Simulation summary

[PBEsol] GaBNSb in P3m1: density of states within about 0.2 eV of the Fermi level = 0.139 states/eV per atom
[PBEsol] CuZn2ScSe4 in I-42m: theoretical band gap = 1.22 eV